First-principles data

* MnNiTi2O6 (manganese nickel titanium oxide) (R3, #146), neutral Mn vacancy, calculated in a cell of 40 atoms: revPBE net spin moment of the cell 5 μB, largest spin moment on one atom 4.203 μB
* willemite-II silicon nitride (I$\bar{4}$3d, #220), Al$_{\mathrm{Si}}$ center, 1-in-12 replacement: GGA-PBE net spin moment of the cell 1 μB, largest spin moment on one atom 0.065 μB
* CdPSe$_3$ (R$\bar{3}$, #148), S$_{\mathrm{P}}$ center, dopant: S, 12.5%: DFT-LDA (remark: doubtful: the moment doesn't fit the electron count, so bands are partly filled on this k-mesh) net spin moment of the cell 0.751 μB, largest spin moment on one atom 0.187 μB
* Ba2PbTiO6 (Cm), neutral Ba vacancy, 30-atom cell: GGA-PBE (remark: doubtful) net spin moment of the cell 1.993 μB
* Ga3Al2As5 (P1), neutral As vacancy (site 3 of 5), 30-atom cell: HSE (remark: doubtful) net spin moment of the cell 0.500 μB, largest spin moment on one atom 0.043 μB
* In2Ga2P3As (R3m), Ge substituting for P (site 1 of 3), 8.33% Ge: PBE+D3 (remark: doubtful) net spin moment of the cell 0.266 μB, largest spin moment on one atom 0.041 μB
* Sr$_3$In$_6$PbAs$_5$ (P31m, #157), dopants close together: GGA-PBEsol (remark: doubtful) net spin moment of the cell 0.194 μB, largest spin moment on one atom 0.020 μB, interaction energy of the pair (negative for attraction) -0.184 eV
* Li$_2$TaNbO$_6$ (R3, #146), neutral Va$_{\mathrm{Li}}$ center (site 1 of 2), 40-site supercell: GGA-PBEsol net spin moment of the cell 0.999 μB, largest spin moment on one atom 0.110 μB
* half-Heusler ZrCoSb, Te$_{\mathrm{Sb}}$ center, 1-in-8 replacement: AM05 (remark: doubtful) net spin moment of the cell 0.033 μB, largest spin moment on one atom 0.004 μB
* SnSi$_4$C$_5$ (P3m1, #156), Bi$_{\mathrm{Sn}}$ center, 1-in-4 replacement: r²SCAN net spin moment of the cell 1 μB, largest spin moment on one atom 0.292 μB
* rutile SnO2 (P42/mnm), neutral Sn vacancy, 24-atom cell: DFT-LDA net spin moment of the cell 3.928 μB, largest spin moment on one atom 0.549 μB
* Li$_5$TiNAs$_2$ (P4/mmm, #123), vanadium substitutional on titanium, 1-in-4 replacement: HSEsol net spin moment of the cell 0.919 μB, largest spin moment on one atom 0.911 μB
* InGaAlAs$_3$ (Imm2, #44), neutral Va$_{\mathrm{As}}$ center (next to 2 Al and 2 In), 30-site supercell: GGA-PBEsol (remark: doubtful: the moment doesn't fit the electron count, so bands are partly filled on this k-mesh) net spin moment of the cell 0.628 μB, largest spin moment on one atom 0.035 μB
* GaAlO$_3$, Hg$_{\mathrm{Ga}}$ center in a sheet, 1-in-7 replacement: GGA-PBEsol net spin moment of the cell 1 μB, largest spin moment on one atom 0.132 μB
* Al$_5$P$_4$As (R3m, #160), neutral Va$_{\mathrm{Al}}$ center (site 3 of 5), 70-site supercell: PBE+D3(BJ) (remark: doubtful: the moment doesn't fit the electron count, so bands are partly filled on this k-mesh) net spin moment of the cell 2.872 μB, largest spin moment on one atom 0.241 μB
* WMo$_3$S$_5$Se$_3$ (Pm, #6), Bi$_{\mathrm{Se}}$ center (next to 3 Mo), 1-in-6 replacement: PBE+D3(BJ) (remark: doubtful: the moment doesn't fit the electron count, so bands are partly filled on this k-mesh) net spin moment of the cell 0.874 μB, largest spin moment on one atom 0.099 μB
* NiO (nickel monoxide) (R$\bar{3}$m, #166), neutral H$_{\mathrm{i}}$ center, 28-site supercell: PW91 (remark: doubtful: the moment doesn't fit the electron count, so bands are partly filled on this k-mesh) net spin moment of the cell 0.812 μB, largest spin moment on one atom 1.323 μB
* AuBr (P42/ncm), S substituting for Br, under +1.2% of biaxial strain in the (001) plane, 1 in 16: PBE+D3(BJ) (remark: doubtful: the moment doesn't fit the electron count, so bands are partly filled on this k-mesh) net spin moment of the cell 0.732 μB, largest spin moment on one atom 0.248 μB
* Ge$_3$Si (P$\bar{1}$, #2), neutral H$_{\mathrm{i}}$ center, 32-site supercell: GGA-PBEsol (remark: doubtful) net spin moment of the cell 0.323 μB, largest spin moment on one atom 0.027 μB
* Ti$_4$N$_4$SO (Cm, #8), C$_{\mathrm{N}}$ center (site 1 of 2), 1-in-12 replacement: GGA-PBE net spin moment of the cell 1 μB, largest spin moment on one atom 0.317 μB
* GeSi$_5$N$_8$ (I$\bar{4}$, #82), neutral Va$_{\mathrm{Si}}$ center (site 2 of 2), 28-site supercell: PBE+D3 net spin moment of the cell 4 μB, largest spin moment on one atom 0.435 μB
* SrNiO$_2$ (Cmcm, #63), Fe$_{\mathrm{Ni}}$ center, dopant: Fe, 25%: HSE net spin moment of the cell 4 μB, largest spin moment on one atom 3.215 μB
* GeSi$_5$ (P2/m, #10), Al$_{\mathrm{Ge}}$ center, 1-in-4 replacement: r²SCAN (remark: doubtful) net spin moment of the cell 0.330 μB, largest spin moment on one atom 0.022 μB
* ReO3-type tungstic oxide, N$_{\mathrm{O}}$ center, 1-in-24 replacement: GGA-PBEsol net spin moment of the cell 1 μB, largest spin moment on one atom 0.420 μB